Computed values

formula  space group  functional  result
Mn8Si2B3  Pmmn  DFT (r2SCAN)  theoretical energy band gap 0.00 eV
Al3AuLa3  C2/m  DFT (r2SCAN)  R(450 nm) 58 %; R(550 nm) 56 %; R(633 nm) 55 %; R(650 nm) 55 %
C7H17NaO10  P21  r²SCAN+rVV10  atomic volume 8.0 Å³/atom
InRh2Mg8  C2/m  DFT (r2SCAN)  Vzz(In) -2.86 ×10²¹ V/m²; ηQ(In) 0.00; absolute value of the nuclear quadrupole coupling constant of indium 53.4 MHz; max. NQR freq. (In) 8.89 MHz
ZnH2Se2O8  P21/c  DFT (r2SCAN)  electron effective mass 0.55 m_e
Ni3CoMo  Cm  DFT (r2SCAN)  atomic volume 11.4 Å³/atom
BiLuO4  C2/c  DFT (r2SCAN)  energy separation ΔE to the next valence band 0.20 eV
FrGdHgS3  Cmcm  r²SCAN+rVV10 shifted to the HSE06 gap  photon energy hν at the 1 per micron onset of direct absorption 2.99 eV; theoretical absorption threshold measured from the band-gap energy 0.06 eV; photon energy hν at the 10 per micron onset of direct absorption 3.74 eV; 589 nm absorption coefficient due to k-conserving transitions 0.00 per μm; ideal solar cell efficiency η (thickness L = 0.5 μm, direct absorption) 4.7 %
Ta4FeCoO12  Cmmm  r²SCAN+U  effective electron mass in the c direction 1.1 m_e; effective mass of electrons along the crystallographic b axis 2.5 m_e; effective electron mass in the a direction 6.9 m_e
OsK4O4  C2/m  DFT (r2SCAN)  E_f -1.46 eV per atom
Mg8RuPt2  Immm  DFT (r2SCAN)  400–700 nm absorption cross section per volume of a sphere in water in the small-particle limit 18 μm²/μm³; 700–1350 nm absorption cross section per volume of a sphere in water in the small-particle limit 5.4 μm²/μm³
W4Sr7O19  C2/m  DFT (r2SCAN)  bulk modulus K 113 GPa